First-principles data

pristine Si$_{0.5}$Ge$_{0.5}$(100) in the p(2×2) asymmetric-dimer configuration, one impact of a neutral 25 eV Ar atom, incident along the normal, aimed at a point 0.1 Å from the highest Si atom, on a line that passes 0.10 Å from Si 0.9 Å below the top and 1.97 Å from Ge 3.1 Å below the top, slab at 0 K by r²SCAN (remark: not checked against measurements; one trajectory, not a mean) → E(relaxed slab) + E(departed species at rest) − E(initial slab) − E(free projectile) 5.27 eV